DFT results

TaVB₄ in Immm, No. 71 by r²SCAN → reflectance (λ = 450 nm) 49 %, reflectance (λ = 550 nm) 64 %, reflectance (λ = 633 nm) 71 %, reflectance (λ = 650 nm) 72 %
Sc₃TaRh₄ in P4/mmm, No. 123 by r²SCAN → bulk modulus K 142 GPa
Ir₅Sn₆Bi in I4mm, No. 107, iridium-193 Mössbauer spectra by r²SCAN → average isomer shift relative to Ir metal -0.81 mm/s
Rb₃EuSb₂O₆ in P-3m1, No. 164 by r²SCAN → modulus of the Eu atomic spin moment with SO coupling 5.96 μB, total spin magnetization with SOC 5.98 μB per formula unit
Sr₂Rh₅Ga₄ in Fmmm, No. 69 by r²SCAN → stiffness matrix element C44 44.0 GPa, stiffness matrix element C55 57.1 GPa, stiffness matrix element C66 43.5 GPa
SrLa₂Te₃ in Immm, No. 71 by r²SCAN+rVV10 → L* 40, colour parameter a* 17, colour coordinate b* -11, C* value in CIELAB color space 21
KLiReF6 in P-31c by r²SCAN → mean atoms-in-molecules (AIM) basin volume for K 20.2 Å^3, mean atoms-in-molecules (AIM) basin volume for Li 3.0 Å^3, mean atoms-in-molecules (AIM) basin volume for Re 11.7 Å^3, mean atoms-in-molecules (AIM) basin volume for F 15.9 Å^3
BaAuScSe3 in P21/m by r²SCAN+rVV10 → effective mass of electrons along the crystallographic b axis 0.29 mₑ, effective electron mass in the a direction 0.34 mₑ, out-of-plane (⊥ ab) electron effective mass m* 4.5 mₑ
Ti₂TaRh₃ in P4/mmm, No. 123 by r²SCAN → formation energy -0.69 eV/atom
YAg₂GaS₄ in P1, No. 1 by r²SCAN → V/N 22.5 Å^3/atom
BaBSe₃ in C2/m, No. 12 by r²SCAN+rVV10 (remark: metallic, and in good metals electrons carry most of the heat) → B/G 2.40, longitudinal sound velocity 2.88 km s⁻¹, shear wave velocity 1.49 km s⁻¹, mean sound velocity vm 1.67 km s⁻¹, TD 162 K, κph,min 0.35 W/m·K
La₂CoNiSi₄ in Amm2, No. 38 by r²SCAN → V/N 18.0 Å^3/atom